Simulation summary

With MACE-MPA-0 (machine-learned potential), we obtain for K2S4SrZn2 (C2/m) (remark: without LO-TO splitting) an ω_max(Γ) of 292 cm-1.